Computed values

Task: estimate the r2SCAN meta-GGA result for the (001) face of Pb2SO4F2 in C2/c, monoclinic (thickness t = 4.1 Å).
Answer: EA 1.57 eV